{"formula": "amorphous HfO2 with 6.7 OH/nm² after Mo(cht)(CO)3 → Mo(cht)(CO)2* + CO", "case": "reaction Mo(cht)(CO)2* + H2 → MoH(cht)(CO)2* + H* (with that H on an atom that held the fragment, with further changes of bonds), 1.19 nm² slab cell, gas phase at 10 Pa", "xc": "transition-state theory on ωB97M-V//r2SCAN+rVV10", "remark": "not checked against measurements; one patch of a glass that a learned potential made; other bonds change too; the precursor's own reaction is doubtful; the reference surface relaxed to a lower form; the saddle may be that of another motion; the surface rearranged as it relaxed; with estimated vibrations", "log10 of the rate constant from the adsorbed state in s⁻¹ at 250 °C": 1.5}
{"formula": "bare copper(111)", "case": "reaction RuO4 → RuO3* + O* at a full inhibitor layer of butyl(dimethylamino)dimethylsilane (bound by SiMe2(nBu)(NMe2) → SiC8H20N* + ½ H2; 1.3 per nm²), 1.48 nm² periodic slab model", "xc": "optB88-vdW//r2SCAN+rVV10", "remark": "not checked against measurements", "transition-state energy relative to the separated reactants [eV]": -2.07, "energy barrier with respect to the adsorbed state [eV]": 1.12, "change in transition-state energy on inhibition, inhibited minus uninhibited, most favourable site on each surface [eV]": -0.17, "ΔE_rxn (separated reactants → adsorbed products) [eV]": -2.08}
{"formula": "bare tungsten(110)", "case": "bis(cyclopentadienyl)dimethylhafnium adsorbed on a full inhibitor layer of aniline (bound by aniline → C6H6N* + ½ H2; 2.7 per nm²), 1.48 nm² periodic slab model", "xc": "transition-state theory on optB88-vdW//r2SCAN+rVV10", "remark": "not checked against measurements; its electronic state is in doubt; with estimated vibrations", "molecular desorption activation energy from the local Arrhenius slope at 250 °C [eV]": 0.85, "log10 of the rate coefficient for molecular desorption in s⁻¹ at 150 °C": 7.6, "log10 of the rate coefficient for molecular desorption in s⁻¹ at 250 °C": 9.6, "log10 of the rate coefficient for molecular desorption in s⁻¹ at 350 °C": 10.9}
{"formula": "bare TiN(100)", "case": "reaction Mo(cht)(CO)3 → C10H7MoO3* + H* (by C-H scission, on the surface's metal atoms; Mo(cht)(CO)3 = tricarbonyl(cycloheptatriene)molybdenum) at a full inhibitor layer of trimethoxy(propyl)silane (bound by Si(nPr)(OMe)3 → SiC5H13O2* + CH3O*; 1.7 per nm²), 1.78 nm² cell, gas at 10 Pa", "xc": "transition-state theory on rev-vdW-DF2//r2SCAN+rVV10", "remark": "not checked against measurements; an unconfirmed saddle; with estimated vibrations", "Arrhenius parameter Ea for the rate constant from the adsorbed state at 250 °C [eV]": 1.91, "log10 of the rate constant from the adsorbed state in s⁻¹ at 250 °C": -5.3, "log10 of the backward rate constant (s⁻¹) at 250 °C": 9.5, "log10 of the fraction of impinging molecules that react at 250 °C": -19.4}